DFT results

beta-SrCN2 (R-3m), on the r2SCAN structure / QSGW / calculated direct band gap 7.68 eV
trigonal magnesium dibromide (P-3m1) / HSE / calculated direct band gap 5.76 eV; vs experiment: band gap 8.2 eV
NaCl-type samarium(II) telluride, 4f electrons not frozen in the core, structure relaxed with r2SCAN+U / CAM-B3LYP / calculated direct band gap 4.23 eV; vs experiment: band gap 0.63 eV (cubic, 4f-5d transition)
Ruddlesden-Popper distrontium titanate, at the r2SCAN geometry / r2SCAN0 / calculated direct band gap 4.75 eV